DFT results

HSE06 predicts that Cu3MgV4O14 (P1, triclinic) has a HSE06 bulk modulus of 71 GPa, a modulus of rigidity from HSE06 of 33 GPa and a Young's modulus calculated with HSE06 of 85 GPa.
Experiment gives HgS (cinnabar) a bulk modulus of 19.4 GPa (isothermal, powder XRD). HSE06 predicts that wurtzite HgS has a HSE06 bulk modulus of 58 GPa, a modulus of rigidity from HSE06 of 18 GPa and a Young's modulus calculated with HSE06 of 49 GPa.